First-principles data

Task: estimate the r²SCAN result for a neutral Ga-on-B antisite (site 4 of 5) in monoclinic GaB₅As₆ (space group Cm, monoclinic) (36-atom supercell, elemental reference states) (remark: doubtful: it includes the strain energy of another functional's geometry).
Answer: energy of formation 0.20 eV

Task: estimate the PBE result for a neutral S-on-Se antisite in monoclinic Sn₄SSeTe₂ (space group P2/m, monoclinic) ((001) biaxial strain ε = -1.5% (indexed on the ordered crystal's axes), 32 atoms per cell, elemental reference states).
Answer: energy of formation 0.08 eV

Task: estimate the PET-OMat-S (machine-learned potential) result for a neutral As vacancy (next to 4 Al) in trigonal gallium aluminum arsenide (GaAl₂As₃) (space group P3m1, trigonal) (24-atom supercell, elemental reference states).
Answer: energy of formation 3.66 eV

Task: estimate the TPSS result for a neutral C vacancy in Hf2CN (space group R-3m) (28-atom cell, from the pure elements) (remark: doubtful: it includes the strain energy of another functional's geometry).
Answer: energy of formation 2.30 eV

Task: estimate the r²SCAN result for a neutral vacancy in hexagonal Os (space group P6₃/mmc, hexagonal) (+1.5% biaxial (0001) strain, 36-atom supercell, elemental reference states) (remark: doubtful: it includes the strain energy of another functional's geometry).
Answer: energy of formation 3.32 eV

Q: What does PBE give for a neutral In vacancy (site 3 of 3) in rhombohedral bismuth indium oxide (BiIn₃O₆) (space group R3, rhombohedral) (30-atom supercell, elemental reference states) (remark: doubtful: it includes the strain energy of another functional's geometry)?
A: The energy of formation is 4.85 eV.

Task: estimate the PBEsol result for a neutral Ba interstitial in BaTiSi3O9 (space group P-6c2) (28-atom cell, from the pure elements) (remark: doubtful: it includes the strain energy of another functional's geometry).
Answer: energy of formation 0.26 eV

Task: estimate the PBE result for a neutral O vacancy (site 3 of 4) in monoclinic magnesium zinc oxide (Mg₅ZnO₆) (space group P2/m, monoclinic) (24-atom supercell, elemental reference states).
Answer: energy of formation 5.37 eV

Q: What does LDA give for a neutral In-on-Ga antisite in trigonal gallium indium antimonide (GaInSb₂) (space group P3m1, trigonal) (36-atom supercell, elemental reference states)?
A: The energy of formation is -0.01 eV.

Task: estimate the PET-OMat-S (machine-learned potential) result for a neutral Cu vacancy (site 2 of 2) in orthorhombic Cu₃NbSe₂S₂ (space group Cmm2, orthorhombic) (32-atom supercell, elemental reference states).
Answer: energy of formation 0.68 eV

Q: What does r2SCAN+rVV10 give for a neutral N self-interstitial in trigonal B₆PN₅ (space group P31m, trigonal) (36-atom supercell, elemental reference states)?
A: The energy of formation is 6.05 eV.

Task: estimate the PET-OMAD-S (machine-learned potential) result for neutral H in an interstitial position in NaCl-type ScC (in the scandium-rich limit, using a cell of 54 atoms).
Answer: energy of formation -0.82 eV

Q: What does LAK give for a neutral O vacancy (site 4 of 4) in monoclinic LaTaO4 (space group P21/c) (24-atom cell, from the pure elements) (remark: doubtful: it includes the strain energy of another functional's geometry)?
A: The energy of formation is 6.84 eV.

Task: estimate the LDA result for a neutral Mo vacancy (next to 3 S and 3 Te) in trigonal Mo₂S₂SeTe (space group P3m1, trigonal) (24-atom supercell, elemental reference states) (remark: doubtful: it includes the strain energy of another functional's geometry).
Answer: energy of formation 3.83 eV

Task: estimate the PBE result for a neutral Ga self-interstitial in gallium phosphide (GaP) (in the phosphorus-rich limit, using a cell of 32 atoms).
Answer: energy of formation 4.66 eV

Q: What does PBEsol give for a neutral N vacancy in trigonal tungsten nitride (WN) (space group P3̄m1, trigonal) (in the tungsten-rich limit, using a cell of 36 atoms)?
A: The energy of formation is 0.71 eV.

Task: estimate the rev-vdW-DF2 result for a neutral Mo-on-S antisite (next to 3 Mo) in hexagonal tungsten molybdenum sulfide (WMoS₄) (space group P6̄m2, hexagonal) (24-atom supercell, elemental reference states).
Answer: energy of formation 5.26 eV

Task: estimate the r²SCAN result for a neutral Al vacancy (site 3 of 3) in TiWAl6 (space group Cmmm) (32-atom cell, from the pure elements).
Answer: energy of formation 1.74 eV

Task: estimate the PBE result for a neutral Ru vacancy in B20 RuGe (space group P2₁3, cubic) (in the germanium-rich limit, using a cell of 32 atoms).
Answer: energy of formation 0.15 eV

Q: What does PBE+D3(BJ) give for a neutral Nb-on-W antisite in NbWSe4 (space group P-6m2) (24-atom cell, from the pure elements)?
A: The energy of formation is -0.90 eV.

Task: estimate the LDA result for a neutral N self-interstitial in rhombohedral Li₁₆Nb₂N₈O (space group R3̄, rhombohedral) (27-atom supercell, elemental reference states) (remark: doubtful: it includes the strain energy of another functional's geometry).
Answer: energy of formation 1.13 eV

Q: What does PBE give for a neutral Co vacancy in Mn2CoCuSb2 (space group R3m) (24-atom cell, from the pure elements)?
A: The energy of formation is 0.92 eV.

Q: What does PBE give for a neutral Ta-on-Nb antisite in rhombohedral TaNbCN (space group R3m, rhombohedral) (28-atom supercell, elemental reference states)?
A: The energy of formation is 0.11 eV.

Q: What does r2SCAN+rVV10 give for a neutral Hf vacancy (site 3 of 3) in Hf2TaNbC4 (space group C2/m) (32-atom cell, from the pure elements)?
A: The energy of formation is 6.73 eV.